Compound; Symmetry; System; Theory; Remark; Surface energy γ [J/m2]
tetragonal TaSi2; I4/mmm; (001) face, 16.3 Å thick; BLYP; doubtful: it includes the strain energy of another functional's geometry; 1.23
tetragonal Co2B; I4/mcm; (101) face, 6.5 Å thick; DFT-LDA; doubtful: it includes the strain energy of another functional's geometry; 3.62
trigonal W2Mo; P-3m1; (10-10) face, 11.6 Å thick; GGA-PBEsol; -; 3.73
rhombohedral Hg2AsI; R3m; (11-20) face, 9.0 Å thick; MACE-MPA-0 (machine-learned potential); -; 0.04
trigonal ordered Mg0.5Cd0.5S; P3m1; (11-20) face, 10.2 Å thick; r2SCAN+rVV10; -; 0.64
trigonal ordered Na0.5Li2.5P; P3m1; (11-20) face, 6.5 Å thick; MACE-MPA-0 (machine-learned potential); -; 0.61
orthorhombic CaCl2; Pnnm; (010) face, 19.2 Å thick; GGA-PBEsol; -; 0.28
wurtzite CdS; P63mc; (10-10) surface, 3.6 Å film; PBE+D3(BJ); -; 0.47